Calculated properties

Within PET-MAD (a learned potential), a Σ9(221) grain boundary in Cu with substitutional S at the loose site (2-fold supercell) is found to have a segregation energy per defect of -0.41 eV, a boundary energy of 0.705 J/m² and an excess volume of 0.603 Å.